Computed values

| Crystal | Space group | Case | Method | Remark | Result |
|---|---|---|---|---|---|
| monoclinic CdTaVO$_{6}$(010) surface | #8 | 3.7-Å-thick slab | GGA-PBE | - | CBM depth below vacuum 4.8 eV |
| cubic Ag$_{3}$Pd | #221 | neutral vacancy on the Ag sublattice (V$_\text{Ag}$), periodic cell with 32 atoms | GGA-PBE | - | average nearest-neighbor outward relaxation at the defect site -0.033 Å; displacement d$_{max}$ of the most displaced host atom 0.060 Å |
| trigonal In$_{3}$GaTe$_{2}$Se$_{2}$ | #156 | Cl substituting for Se (Cl$_\text{Se}$) (next to 3 Ga), 1/8 substitution | LDA | doubtful: it includes the strain energy of another functional's geometry | ΔE$_{sub}$ 0.1 eV |
| cubic MnSe | #225 | - | r²SCAN | - | N(E) within ~0.2 eV of E$_{F}$ 0.361 states/eV per atom; average electron speed at the Fermi level 6.708 10⁵ m/s; degree of spin polarisation around E$_{F}$ 7.06 %; largest on-site spin moment 4.247 Bohr magnetons |